Computed values

gas-phase dissociative ionization e⁻ + GaEt3 → GaEt2 + C2H5⁺ + 2 e⁻; r²SCAN-D4//ωB97X-D3(BJ) (remark: not checked against measurements); thermodynamic threshold (T = 0 K) 11.00 eV
gas-phase dissociative electron attachment e⁻ + InEtCl2 → InEtCl⁻ + Cl; PBE0-D3(BJ)//ωB97X-D3(BJ) (remark: not checked against measurements); thermodynamic threshold (T = 0 K) 1.91 eV
gas-phase dissociative electron attachment e⁻ + Fe(chd)(CO)2 → Fe(CO)2⁻ + chd, chd: 1,3-cyclohexadiene; PBE0-D3(BJ)//ωB97X-D3(BJ) (remark: not checked against measurements; the double hybrid and the other functionals disagree; a ground state's spin is unsure); thermodynamic threshold (T = 0 K) 0.77 eV
electron-impact ion-pair formation from gas-phase LaBr₃ giving LaBr₂⁺ and Br⁻; PBE0-D3(BJ)//ωB97X-D3(BJ) (remark: not checked against measurements); thermodynamic threshold (T = 0 K) 7.31 eV
gas-phase dissociative ionization e⁻ + B(CH2Ph)Cl2 → BCl2 + CH2Ph⁺ + 2 e⁻; ωB97M-V//ωB97X-D3(BJ) (remark: not checked against measurements); thermodynamic threshold (T = 0 K) 11.20 eV
the gas-phase dissociative ionization e⁻ + MoCp2Me → MoCp2⁺ + CH3 + 2 e⁻; B2GP-PLYP-D3(BJ)//ωB97X-D3(BJ) (remark: not checked against measurements); thermodynamic threshold (T = 0 K) 7.81 eV
gas-phase electron-impact dissociative ionization MoO₂ClBr + e⁻ → O⁺ + MoOClBr + 2e⁻; CCSD(T)//ωB97X-D3(BJ) (remark: not checked against measurements; a large triples correction); thermodynamic threshold (T = 0 K) 19.66 eV
gas-phase EI fragmentation CHF=CH + e⁻ → [CHFC]⁺ + H + 2e⁻, parent molecule: 2-fluorovinyl radical; CCSD(T)//ωB97X-D3(BJ) (remark: not checked against measurements); thermodynamic threshold (T = 0 K) 15.08 eV
the gas-phase dissociative ionization e⁻ + MoFCl2 → MoFCl + Cl⁺ + 2 e⁻; ωB97M-V//ωB97X-D3(BJ) (remark: not checked against measurements); thermodynamic threshold (T = 0 K) 17.04 eV
gas-phase dissociative ionization e⁻ + SiH2(OMe)2 → SiH(OMe)2 + H⁺ + 2 e⁻; PBE0-D3(BJ)//ωB97X-D3(BJ) (remark: not checked against measurements); thermodynamic threshold (T = 0 K) 17.45 eV
gas-phase dissociative ionization e⁻ + Hf(NEt2) → Hf⁺ + NEt2 + 2 e⁻; PBE0-D3(BJ)//ωB97X-D3(BJ) (remark: not checked against measurements; an atom's spin-orbit lowering may be too small); thermodynamic threshold (T = 0 K) 10.42 eV
gas-phase dissociative ionization e⁻ + AlMe(OSiH3) → AlMe⁺ + SiH3O + 2 e⁻; r²SCAN-D4//ωB97X-D3(BJ) (remark: not checked against measurements); thermodynamic threshold (T = 0 K) 11.95 eV
gas-phase electron-impact dissociative ionization TeHI + e⁻ → H⁺ + TeI + 2e⁻; CCSD(T)//ωB97X-D3(BJ) (remark: not checked against measurements); thermodynamic threshold (T = 0 K) 16.11 eV
gas-phase dissociative ionization e⁻ + NEtMe → CH3CH2NCH2 + H⁺ + 2 e⁻, parent molecule: ethylmethylaminyl radical; B2GP-PLYP-D3(BJ)//ωB97X-D3(BJ) (remark: not checked against measurements); thermodynamic threshold (T = 0 K) 14.98 eV
gas-phase dissociative attachment (e + MnH(CO)₅ → CO + MnH(CO)₄⁻); B2GP-PLYP-D3(BJ)//ωB97X-D3(BJ) (remark: not checked against measurements); thermodynamic threshold (T = 0 K) -0.59 eV
gas-phase ion-pair formation e⁻ + SiHMeCl2 → SiHMeCl⁺ + Cl⁻ + e⁻; CCSD(T)//ωB97X-D3(BJ) (remark: not checked against measurements); thermodynamic threshold (T = 0 K) 8.55 eV
reaction B(NH₂)₃(g) + e⁻ → B(NH₂)₂⁺(g) + NH₂(g) + 2e⁻; CCSD(T)//ωB97X-D3(BJ) (remark: not checked against measurements); thermodynamic threshold (T = 0 K) 11.16 eV
dissociative electron capture by gaseous RuFCl to give RuCl + F⁻; CCSD(T)//ωB97X-D3(BJ) (remark: not checked against measurements); thermodynamic threshold (T = 0 K) 1.65 eV
gas-phase dissociative ionization e⁻ + SiH2(NMe2) → SiH(NMe2)⁺ + H + 2 e⁻; r²SCAN-D4//ωB97X-D3(BJ) (remark: not checked against measurements); thermodynamic threshold (T = 0 K) 10.16 eV
electron-attachment-induced fragmentation of vapor-phase RuF₄ into RuF₃⁻ and neutral F; PBE0-D3(BJ)//ωB97X-D3(BJ) (remark: not checked against measurements); thermodynamic threshold (T = 0 K) 0.67 eV
the gas-phase dissociative ionization e⁻ + InMe2(SiCl3) → InMe(SiCl3)⁺ + CH3 + 2 e⁻; r²SCAN-D4//ωB97X-D3(BJ) (remark: not checked against measurements); thermodynamic threshold (T = 0 K) 8.77 eV
electron-attachment-induced fragmentation of vapor-phase BH₂(CO) into BH(CO)⁻ and neutral H; CCSD(T)//ωB97X-D3(BJ) (remark: not checked against measurements); thermodynamic threshold (T = 0 K) 2.71 eV
the gas-phase ion-pair formation e⁻ + LaCl3(NHMe2) → LaCl3⁻ + HNMe2⁺ + e⁻; r²SCAN-D4//ωB97X-D3(BJ) (remark: not checked against measurements); thermodynamic threshold (T = 0 K) 7.84 eV
gas-phase dissociative electron attachment e⁻ + P(tBu)Cl2 → PCl2 + tBu⁻; B2GP-PLYP-D3(BJ)//ωB97X-D3(BJ) (remark: not checked against measurements); thermodynamic threshold (T = 0 K) 2.87 eV